Computed values

transition-state theory on r²SCAN+rVV10 predicts that the etch step (*O)3SiF + HF(g) + iPrOH(g) → (*O)2SiF2 + *OH + CH3(CH(CH3)(OH))(g) (HF breaking the Si-O back bond, with iPrOH as the proton's relay) on amorphous SiO₂ with a surface OH concentration of 4.1 × 10¹⁴ cm⁻² (1.45 nm² slab cell, reaction at the Si with starting bonds of 1.58 Å to F and 1.60, 1.61 and 1.63 Å to O, of which the 1.61 Å one is cleaved) (remark: this method missed its lab check on barriers; a higher saddle may lie on the way; one patch of a glass that a learned potential made; one site of one small amorphous model; the reference surface relaxed to a lower form; the surface is metastable, as it has a lower form) has a log10 of the rate constant of crossing the barrier in s⁻¹ (from the adsorbed state, 25 °C) of -4.7, a log10 of the rate constant of crossing the barrier in s⁻¹ (from the adsorbed state, 250 °C) of 2.5 and a log10 of the rate constant of crossing the barrier in s⁻¹ (from the adsorbed state, 600 °C) of 6.3.

transition-state theory on RPBE//r²SCAN+rVV10 predicts that the etch step (*N)2SiF2 + HF(g) + HF(g) → (*N)SiF3 + *NH + HF(g) (HF breaking the Si-N back bond, with a second HF as the proton's relay; once the site has reacted with 1 HF; the site also has a dative bond to *NH2) on β-phase Si₃N₄ (0001) surface functionalized with fluorine at 6.0 atoms/nm² and NH at 6.0 groups/nm² (in-plane cell area of 1.50 nm²) (remark: r2SCAN+rVV10 missed its lab check on barriers; a higher saddle may lie on the way; a lower path may exist) has a log10 of the rate constant of crossing the barrier in s⁻¹ (from the adsorbed state, 25 °C) of -25.7, a log10 of the rate constant of crossing the barrier in s⁻¹ (from the adsorbed state, 250 °C) of -9.6 and a log10 of the rate constant of crossing the barrier in s⁻¹ (from the adsorbed state, 600 °C) of -1.1.